First-principles data

- cubic Ti$_{2}$PdZn in F$\bar{4}$3m, cubic, Ga substitutional on Zn ($\mathrm{Ga_{Zn}}$), 1 in 8: PET-OMat-S (machine-learned potential) substitution energy -0.46 eV
- TaRhCu4 in F-43m, Ir substituting for Rh, 1 in 4: r2SCAN-L (remark: doubtful: it includes the strain energy of another functional's geometry) substitution energy -0.11 eV
- Zr2B in C2/m: mBEEF density of states within about 0.4 eV of the Fermi level 0.686 states/eV per atom
- monoclinic PdAuBi$_{4}$(010) slab in P2$_{1}$/c, monoclinic, 3.4 Å film: PET-OMat-S (machine-learned potential) surface energy 0.42 J/m2
- monoclinic Mg$_{2}$TeS in Cm, monoclinic: DFT-PBEsol bulk modulus 42 GPa
- MgPt5Pd2 in I4/mmm, (100) surface, 7.8 Å film: r2SCAN+SOC work function 5.03 eV
- hexagonal Sr$_{2}$Au$_{2}$PAs(11$\bar{2}$0) slab in P$\bar{6}$m2, hexagonal, 8.8 Å film: r2SCAN+SOC (remark: doubtful: it includes the strain energy of another functional's geometry) surface energy 0.83 J/m2
- rhombohedral Al$_{6}$C$_{3}$N$_{2}$ in R$\bar{3}$m, rhombohedral, As substitutional on Al ($\mathrm{As_{Al}}$) (next to 3 C), 1 in 18: DFT-HSE06 (remark: doubtful) theoretical widest gap near the Fermi level 2.689 eV, net spin moment of the cell 0.000 μB
- orthorhombic Ag$_{3}$PSe$_{4}$ in Pmn2$_{1}$, orthorhombic, Pd substitutional on P ($\mathrm{Pd_{P}}$), 1 in 4: DFT (LDA) (remark: doubtful: it includes the strain energy of another functional's geometry) substitution energy 0.94 eV
- orthorhombic CsRbAu$_{2}$ in Amm2, orthorhombic: DFT-HSE06 theoretical smallest direct gap 0.353 eV
- hexagonal Ti$_{2}$Pd$_{2}$InGa in P$\bar{6}$m2, hexagonal: DFT-PBEsol density of states within about 0.4 eV of the Fermi level 0.723 states/eV per atom
- CoCrP2 in Pmc21, (110) surface, 8.2 Å film: DFT-PBEsol work function 5.09 eV